{"compound": "ordered In0.2Al0.8P0.8As0.2", "space_group": "Imm2, orthorhombic", "system": "V_Al^0 center (site 2 of 4), 30-atom cell", "method": "DFT (r2SCAN)", "remark": "doubtful: the moment doesn't fit the electron count, so bands are partly filled on this k-mesh", "net spin moment of the cell [μB]": 2.292, "largest spin moment on one atom [μB]": 0.368}